## SnNi2LaP (100) surface (space group P4/nmm), film thickness 6.4 Å
HSE results
electronic DOS in a window of about ±0.2 eV centered on the Fermi energy: 0.355 states/eV per atom

## Nb6Ta (100) surface (space group I4/mmm), film thickness 8.2 Å
HSE results
calculated band gap: 0.00 eV

## Y3AsS2 (space group Immm), neutral sulfur vacancy (V_S), 30-atom supercell, elemental reference states
r²SCAN results
formation enthalpy: 4.74 eV

## ZrOTe (space group P4/nmm), 2D sheet, 2-layer slab
r²SCAN+rVV10 results
cleavage energy Ecl: 0.37 J/m2

## Ag4Zn4AlGa3Te12 (space group P1)
r²SCAN results
mixing energy relative to AgZnGaTe3 and AgZnAlTe3 in the Cm structure: 0.136 meV per atom

## D03 GaFe3, gallium-site lead (Pb_Ga), 1-in-8 replacement
LDA results
electronic DOS in a window of about ±0.4 eV centered on the Fermi energy: 1.073 states/eV per atom
spin polarization near EF: -29.36 %
maximum atom-resolved spin moment: 2.434 μB

## Sc5Si2Sb (space group Fmmm), Zr substituting for Sc (4-fold site), 1 in 20
r²SCAN results
a-axis length: 10.20 angstrom
length of lattice vector b: 10.21 angstrom
c lattice constant: 12.75 angstrom
mean distance between the dopant and its 4 nearest neighbours: 2.801 angstrom
relative variation of the volume per atom: -0.123 %

## ZnNiIrBa (space group R3m), zinc-site gold (Au_Zn), 1-in-8 replacement
LDA results
remark: doubtful: it includes the strain energy of another functional's geometry
substitutional energy: 0.28 eV